Computed values

MnSnRuO6 (space group P42nm, no. 102)
functional: r2SCAN+U
electrons per atom (filled shells, Ru 4d): 5.8
band centre from the valence band top (filled shells, Ru 4d): -3.72 eV
electrons per atom (filled shells, O 2p): 4.9
band centre from the valence band top (filled shells, O 2p): -4.28 eV

KIrCl2F4 (space group P42/mcm, no. 132)
functional: r²SCAN
electrons per atom (filled shells, K 3p): 6.0
band centre from the valence band top (filled shells, K 3p): -11.75 eV
electrons per atom (filled shells, Ir 5d): 6.3
band centre from the valence band top (filled shells, Ir 5d): -4.37 eV
electrons per atom (filled shells, Cl 3p): 5.3
band centre from the valence band top (filled shells, Cl 3p): -2.29 eV

Tl3PaSe4 (space group Cmmm, no. 65)
functional: r2SCAN+rVV10
electrons per atom (filled shells, Se 4p): 4.3
band centre from the valence band top (filled shells, Se 4p): -2.62 eV

Sc5Rh4Ir (space group P4/mmm, no. 123)
functional: r²SCAN
electrons per atom (filled shells, Sc 3d): 1.8
band centre from the Fermi level (filled shells, Sc 3d): -2.82 eV
electrons per atom (filled shells, Rh 4d): 8.4
band centre from the Fermi level (filled shells, Rh 4d): -2.96 eV
electrons per atom (filled shells, Ir 5d): 8.1
band centre from the Fermi level (filled shells, Ir 5d): -3.22 eV

Tl3HfSb3Se8 (space group R-3m, no. 166)
functional: r2SCAN+rVV10
electrons per atom (filled shells, Tl 6s): 1.9
band centre from the valence band top (filled shells, Tl 6s): -4.84 eV
electrons per atom (filled shells, Tl 6p): 1.0
electrons per atom (filled shells, Hf 5d): 2.6
electrons per atom (filled shells, Sb 5s): 1.9
band centre from the valence band top (filled shells, Sb 5s): -8.28 eV

La2Pd4AuGa3 (space group P-4m2)
functional: r²SCAN
electrons per atom (filled shells, La 5d): 2.0
band centre from the Fermi level (filled shells, La 5d): -2.61 eV
electrons per atom (filled shells, La 4f): 0.2
band centre from the Fermi level (filled shells, La 4f): -1.97 eV
electrons per atom (filled shells, Pd 4d): 9.3
band centre from the Fermi level (filled shells, Pd 4d): -3.34 eV

KHgIn3 (space group I4mm)
functional: r²SCAN
electrons per atom (filled shells, K 3p): 6.0
band centre from the Fermi level (filled shells, K 3p): -14.86 eV
electrons per atom (filled shells, Hg 5d): 9.9
band centre from the Fermi level (filled shells, Hg 5d): -7.60 eV
electrons per atom (filled shells, In 5s): 1.3
band centre from the Fermi level (filled shells, In 5s): -5.17 eV

NaUO2F2 (space group P21/c, no. 14)
functional: r2SCAN+U
electrons per atom (filled shells, F 2p): 5.5
band centre from the valence band top (filled shells, F 2p): -4.22 eV

Li3SrP2 (space group C2/m, no. 12)
functional: r²SCAN
electrons per atom (filled shells, P 3p): 4.7
band centre from the valence band top (filled shells, P 3p): -2.23 eV

Ti3CuC (space group Cmcm)
functional: r²SCAN
electrons per atom (filled shells, Ti 3d): 2.9
band centre from the Fermi level (filled shells, Ti 3d): -1.83 eV
electrons per atom (filled shells, Cu 3d): 9.6
band centre from the Fermi level (filled shells, Cu 3d): -3.58 eV
electrons per atom (filled shells, C 2p): 3.4
band centre from the Fermi level (filled shells, C 2p): -3.40 eV

K4U3PuO12 (space group C2/m, no. 12)
functional: r2SCAN+U
electrons per atom (filled shells, Pu 6d): 1.4
band centre from the valence band top (filled shells, Pu 6d): -3.63 eV
electrons per atom (filled shells, Pu 5f): 4.8
band centre from the valence band top (filled shells, Pu 5f): -1.58 eV
electrons per atom (filled shells, O 2p): 4.7
band centre from the valence band top (filled shells, O 2p): -2.89 eV

AcNiZn (space group P-6m2, no. 187)
functional: r²SCAN
electrons per atom (filled shells, Ac 6d): 2.6
band centre from the Fermi level (filled shells, Ac 6d): -2.35 eV
electrons per atom (filled shells, Ac 5f): 0.5
band centre from the Fermi level (filled shells, Ac 5f): -2.00 eV
electrons per atom (filled shells, Ni 3d): 8.9
band centre from the Fermi level (filled shells, Ni 3d): -1.56 eV